Calculated properties

hybrid DFT (HSE06) predicts that migration of the Ca interstitial in La2O3 (hexagonal, doubly positive) (remark: this method missed its lab check) has a hopping barrier within the (0 0 1) plane of 1.34 eV.
hybrid DFT (HSE06) gives vacancy-assisted diffusion of substitutional Ga on Be sites in BeO (P6_3mc, no. 186) (wurtzite, singly negative) a barrier to migration along the (0 0 1) plane of 1.80 eV and an energy of the highest-lying transition state in which the impurity atom moves of 0.70 eV.
DFT (r2SCAN) predicts that migration of the K interstitial in WS2 (P6_3/mmc, no. 194) (bulk 2H, singly positive) (remark: r2SCAN's barrier changed by -0.36 eV from the smaller supercell to the larger, so it may not be converged in the cell's size) has a barrier to migration along the (0 0 1) plane of 1.50 eV.
hybrid DFT (HSE06) gives Cr migration by the interstitial mechanism in GaP (F-43m) (zinc-blende, charge +1, unpaired electrons: 5) a migration barrier for 3D percolation of 0.74 eV.
hybrid DFT (HSE06) gives migration of the B interstitial in HfSiO4 (zircon-type, singly negative) (remark: this method missed its lab check) an E_mig for diffusion along [0 1 0] of 1.34 eV.
CCSD(T) embedded in RPA+ predicts that migration of the F interstitial in SiC (3C, singly negative) (remark: At the lowest form or the saddle a carrier is only weakly bound, and spreads over much of the supercell; At the highest saddle the closed shell isn't the lowest electronic state; r2SCAN's value in the smaller cell, where this and the later corrections are taken, differs from the larger cell's by 0.34 eV; HSE06's gap at that k-point is only 0.24 eV in one structure, and the RPA is unsure at small gaps; HSE06's own value at that k-point differs by 0.45 eV from that with the cell's usual sampling, so the defect's levels disperse or its state differs; The program warned of excitonic_instability and gap_may_close; this method missed its lab check) has a migration energy Em for 3D transport of 2.79 eV.
RPA+ on r2SCAN's orbitals gives migration of the O interstitial in BN (zinc-blende, net charge 0) (remark: this method missed its lab check) a migration energy Em for 3D transport of 2.23 eV.
DFT (r2SCAN) gives Ru migration by the interstitial mechanism in In2O3 (Ia-3) (bixbyite, charge +4, unpaired electrons: 2) (remark: The lowest form's or the saddle's largest moves, in the smaller cell and then in HSE06, add up to over 0.8 Å, so HSE06's value is less sure) a migration barrier for 3D percolation of 1.75 eV.
DFT (r2SCAN) gives As migration by the interstitial mechanism in ZrSiO4 (I41/amd) (zircon-type, charge -1) a migration barrier height along [0 0 1] of 0.60 eV and an upper bound on the 3D migration barrier of 1.32 eV.
hybrid DFT (HSE06) predicts that migration of the Cl interstitial in SrTiO3 (I4/mcm, no. 140) (tetragonal, singly negative) has a migration barrier for 3D percolation of 1.53 eV.
hybrid DFT (HSE06) gives Cl migration by the interstitial mechanism in Si2N2O (Cmc21) (orthorhombic, charge -1) a migration barrier height along [0 0 1] of 0.58 eV.
RPA+ on r2SCAN's orbitals gives migration of the Ta interstitial in Ge (doubly positive, unpaired electrons: 3) a migration energy Em for 3D transport of 1.43 eV.
r2SCAN on a learned potential's paths predicts that vacancy-mediated Li self-diffusion in ordered LiTa0.125Nb0.875O3 (R3, no. 146) (ion charge: 1, path: the easiest) has a diffusion barrier of 1.29 eV.
hybrid DFT (HSE06) gives Li migration by the vacancy mechanism in LiH (rock-salt, charge -1) a single-hop diffusion barrier at the shortest hop distance of 2.83 Å of 0.53 eV.
RPA+ on r2SCAN's orbitals predicts that migration of the N interstitial in Al2O3 (corundum, triply positive) (remark: r2SCAN's barrier changed by +0.36 eV from the smaller supercell to the larger, so it may not be converged in the cell's size; this method missed its lab check) has a migration energy Em for 3D transport of 3.37 eV.
DFT (r2SCAN) predicts that vacancy-assisted diffusion of substitutional Ti on Y sites in YOF (R-3m, no. 166) (rhombohedral, doubly negative) (remark: In r2SCAN the search met a form with two or more host atoms on other elements' sites, 2.3 eV under the path's top; The lowest form's or the saddle's largest moves, in the smaller cell and then in HSE06, add up to over 0.8 Å, so HSE06's value is less sure) has a barrier to migration along the (0 0 1) plane of 3.37 eV and an upper bound on the 3D migration barrier of 4.51 eV.
DFT (r2SCAN) gives migration of the Br interstitial in TiO2 (I4_1/amd, no. 141) (anatase, singly positive) a migration barrier for 3D percolation of 1.08 eV.
RPA+ on r2SCAN's orbitals predicts that migration of the Cu interstitial in ZnO (singly positive) (remark: this method missed its lab check) has a hopping barrier within the (0 0 1) plane of 0.38 eV.
r2SCAN+rVV10 on a learned potential's paths gives Ca migration by the vacancy mechanism in Ca4Bi2O (I4/mmm) (charge: 2, path: the easiest) a diffusion barrier of 0.96 eV.
HSE06 on a learned potential's paths gives vacancy-mediated O self-diffusion in Y3ScO6 (R-3, no. 148) (ion charge: -2, path: the easiest) a diffusion barrier of 0.82 eV.
DFT (r2SCAN) predicts that Te migration by the vacancy mechanism in GaAs (zinc-blende, on As's site, paired with a vacancy of As, charge -2) (remark: this method missed its lab check) has a migration energy Em for 3D transport of 3.23 eV.
DFT (r2SCAN) gives migration of the B interstitial in SiO2 (α-quartz, singly negative) (remark: The r2SCAN search in the smaller supercell gave a path whose top lies 0.4 eV above this path's highest saddle in that same cell; this method missed its lab check) a migration energy Em for 3D transport of 2.51 eV.
r2SCAN on a learned potential's paths gives vacancy-mediated Sr self-diffusion in Sr3Co(CN)3 (P6_3/m, no. 176) (ion charge: 2, path: the easiest) a diffusion barrier of 1.30 eV.
RPA+ on HSE06's orbitals gives Ar migration by the interstitial mechanism in GaSb (zinc-blende, charge 0) a migration energy Em for 3D transport of 1.27 eV.